Computed values

the gas-phase dissociative electron attachment e⁻ + dmbd → CH3CCH2⁻ + CH3CCH2, parent molecule: 2,3-dimethyl-1,3-butadiene; PBE0-D3(BJ)//ωB97X-D3(BJ) (remark: not checked against measurements); thermochemical threshold at 0 K 4.01 eV
gas-phase DEA reaction ZrH$_{4}$ + e⁻ → ZrH$_{3}$⁻ + H; CCSD(T)//ωB97X-D3(BJ) (remark: not checked against measurements; a ground state's spin is unsure); thermochemical threshold at 0 K 2.37 eV
gas-phase ion-pair formation e⁻ + BMe(OtBu) → B(OtBu)⁺ (as loosely held pieces) + CH3⁻ + e⁻; ωB97M-V//ωB97X-D3(BJ) (remark: not checked against measurements); thermochemical threshold at 0 K 10.42 eV
dissociative electron attachment to gas-phase NH$_{2}$OH yielding H⁻ and HONH, parent molecule: hydroxylamine; CCSD(T)//ωB97X-D3(BJ) (remark: not checked against measurements); thermochemical threshold at 0 K 2.86 eV
electron-impact ion-pair formation of Ir⁺ and H⁻ from gas-phase IrH; r2SCAN-D4//ωB97X-D3(BJ) (remark: not checked against measurements; includes a large, rough spin-orbit shift; a ground state's spin is unsure); thermochemical threshold at 0 K 11.29 eV
reaction CHF$_{2}$CF$_{2}$(g) + e⁻ → CHF$_{2}$(g) + CF$_{2}$⁻(g), parent molecule: 1,1,2,2-tetrafluoroethyl radical; CCSD(T)//ωB97X-D3(BJ) (remark: not checked against measurements); thermochemical threshold at 0 K 2.13 eV
dissociative electron capture by gaseous LaO(OH) to form the LaO⁻ anion and neutral OH; ωB97M-V//ωB97X-D3(BJ) (remark: not checked against measurements); thermochemical threshold at 0 K 3.82 eV
gas-phase dissociative ionization e⁻ + MoCl4(OEt) → MoCl3(OEt)⁺ + Cl + 2 e⁻; r2SCAN-D4//ωB97X-D3(BJ) (remark: not checked against measurements); thermochemical threshold at 0 K 10.35 eV